formula  symmetry  functional  result
tetragonal HfTaIr2  P4/mmm  r2SCAN  permittivity at 633 nm (ε1) 9.3; permittivity at 633 nm (ε2) 16
CsPb2GaCl8  P-1  r2SCAN+rVV10  band centre from the valence band top (filled shells, Ga 4s) -7.39 eV; electrons per atom (filled shells, Ga 4p) 1.6; electrons per atom (filled shells, Cl 3p) 5.5; band centre from the valence band top (filled shells, Cl 3p) -1.71 eV